Calculated properties

As8Te9 in R-3m / LDA / mean atomic volume: 26 A^3/atom